Simulation summary

Formula; Symmetry; Case; Functional; Result; observed
TiIrGe; P-6m2; ε_[0001] = -0.75%, uniaxial; HSE06; lowest q = 0 optical phonon frequency ν_opt (minus sign if imaginary) 115.3 cm^-1; -
Ag5Au; Pmmm; -; MACE-MPA-0 (machine-learned potential); lowest q = 0 optical phonon frequency ν_opt (minus sign if imaginary) 41.53 cm^-1; -
LaCuS2; P3m1; shear strain of +2.25% between the [0001] and [1-100] directions; HISS; lowest q = 0 optical phonon frequency ν_opt (minus sign if imaginary) 28.14 cm^-1; -
Pb4SnS3Se2; Imm2; (100) biaxial strain, ε∥ = -3%, ε⊥ = 0; SevenNet-l3i5 (machine-learned potential); lowest q = 0 optical phonon frequency ν_opt (minus sign if imaginary) -87.26 cm^-1; -
L21 TaFe2Al; -; P = 8 GPa; PBEsol; "lowest q = 0 optical phonon frequency ν_opt (minus sign if imaginary) 228.6 cm^-1; average κL at 300 K 36.34 W/(m K); κl,avg (300 K, no isotope scattering) 36.70 W/(m K)"; -
NaO2Cl; C2/c; -; MACE-MPA-0 (machine-learned potential); lowest q = 0 optical phonon frequency ν_opt (minus sign if imaginary) 65.96 cm^-1; -
BaMgIn3; I-4m2; -0.5% biaxial strain in the (001) plane; r²SCAN; lowest q = 0 optical phonon frequency ν_opt (minus sign if imaginary) 50.23 cm^-1; -
AgTl4AlSe8; P-42m; on the lattice of AgIn4AlSe8; r²SCAN; lowest q = 0 optical phonon frequency ν_opt (minus sign if imaginary) 22.39 cm^-1; -
Rb3AuC4N4; R3c; -; PET-OMat-S (machine-learned potential); lowest q = 0 optical phonon frequency ν_opt (minus sign if imaginary) 21.72 cm^-1; -
Y2GeO5; Cmc21; -; PBEsol; "lowest q = 0 optical phonon frequency ν_opt (minus sign if imaginary) 86.53 cm^-1; one-third of the trace of the high-frequency dielectric tensor 4.108; long-wavelength refractive index n∞ averaged over polarisation directions 2.027"; Y2GeO5 (phase not stated): refractive index = 1.848
ordered GaSe0.5S0.5; P3m1; ε_[1-100] = +0.5%, uniaxial; rVV10; lowest q = 0 optical phonon frequency ν_opt (minus sign if imaginary) 20.88 cm^-1; -
Ni2Ga2Sn; P-3m1; -1.5% (0001) biaxial strain; r²SCAN; lowest q = 0 optical phonon frequency ν_opt (minus sign if imaginary) 109.7 cm^-1; -